bare Mo(110) surface, MoO2Cl2 adsorbed on a full inhibitor layer of 1,3-dimethylimidazol-2-ylidene (bound by IMe → C5H7N2* + ½ H2; 2.6 per nm²), less one molecule per cell,, 1.54 nm² surface unit cell
functional: r2SCAN+rVV10
shortest distance from the molecule's O to the surface's Mo: 2.06 angstrom
shortest Mo(molecule)–Mo(surface) distance: 2.52 angstrom
precursor Mo height above the top non-hydrogen atom of the undisturbed layer: -1.4 angstrom
net Bader charge of the adsorbed molecule: -2.38 e